1. Ti2N in No. 136, boron interstitial defect (B(i)), another low site, B takes a site of N and pushes that atom out, B next to 6 Ti, host N displaced off the lattice sites, 0.04 Å from the nearest ideal N site: DFT (r2SCAN) lowest of the three local vibrational mode energies of B (host atoms fixed) 67 meV, intermediate ħω of the three localized B modes in a rigid host lattice 80 meV, highest vibrational mode energy ħω of B (host atoms fixed) 85 meV